Formula & Space group & System & Functional & Remark & Result \\
\hline
Bi1 Ge1 Sb1 Te4 & - & ultrathin sheet, +0.75% uniaxial strain along a shortest lattice vector & DFT-r2SCAN & doubtful & electron affinity (EA) 4.3 eV \\
ordered W0.5Mo0.5Si2 & Cmmm, no. 65 & -1.5% biaxial strain in the (100) plane & DFT (LDA) & - & longest W–neighbour distance in the first coordination sphere 2.591 Å; (100) out-of-plane strain 0.526 % \\
Ca1 O3 Zr1 & P3m1, no. 156 & -1% biaxial strain in the (0001) plane & SevenNet-l3i5+D3(BJ) (machine-learned potential) & without LO-TO splitting & highest optical phonon frequency at Γ 620 cm⁻¹ \\
Hf1 Si8 V3 & Amm2, no. 38 & +1.5% uniaxial strain along [001], other dimensions held & DFT-PBEsol & - & near-Fermi-level density of states (DOS, window half-width ≈ 0.4 eV) 0.544 states/eV per atom; energy relative to the unstrained structure 1.527 meV per atom; stress along the uniaxial loading direction (positive for tension) 2.534 GPa \\
ordered Sn0.75Si0.25O2 & P2, no. 3 & - & MACE-MPA-0 (machine-learned potential) & - & enthalpy of formation -2.0 eV/atom \\
F1 Pb2 Sb1 & P4/mmm, no. 123 & on the lattice of Ba2SbF & DFT-r2SCAN & - & calculated band gap Eg 0.0 eV \\
Ag1 Pd1 Sn1 & I4/mmm, no. 139 & - & DFT-PBE & - & near-Fermi-level density of states (DOS, window half-width ≈ 0.2 eV) 0.334 states/eV per atom \\
Cs2 Hg1 Te1 & Fm-3m, no. 225 & - & GW (G0W0@LDA) & - & calculated minimum direct energy gap 2.910 eV \\
Cd4 Mg1 Se3 Te2 & R3m, no. 160 & - & PET-OMat-S (machine-learned potential) & - & average volume per atom 32 Å^3/atom \\
demicheleite-(Cl) (BiSCl) & Pnma, no. 62 & +4.5% uniaxial strain along [001], other dimensions held & PET-OMat-S+D3(BJ) (machine-learned potential) & - & energy relative to the unstrained structure 3.568 meV per atom; stress along the uniaxial loading direction (positive for tension) 0.810 GPa \\
zinc-blende GaN & - & +2.25% uniaxial strain along [001], other dimensions held & Tersoff (force field) & - & energy relative to the unstrained structure 5.047 meV per atom; stress along the uniaxial loading direction (positive for tension) 6.245 GPa \\
Cr1 N3 Ti1 Zr1 & Imm2, no. 44 & +2% biaxial strain in the (001) plane & SevenNet-0 (machine-learned potential) & - & average volume per atom 11 Å^3/atom \\
C3 Mo3 Nb1 Si1 & Immm, no. 71 & - & PET-OMAD-S (machine-learned potential) & - & average volume per atom 12 Å^3/atom \\
Al1 In1 N3 Y1 & P4mm, no. 99 & at 12 GPa & DFT-PBEsol & - & volume strain εV -5.716 % \\
Al2 B1 Cr3 & P4132, no. 213 & - & DFT-PBE & - & average volume per atom 12 Å^3/atom \\
ordered W0.375Mo0.625N & P-3m1, no. 164 & - & DFT-r2SCAN & - & average volume per atom 10 Å^3/atom \\